DFT results

Cd2Sn2S3Se (R3m), on the lattice of Pb2Sn2S3Se / GW (G0W0@r2SCAN) / theoretical smallest direct gap 0.848 eV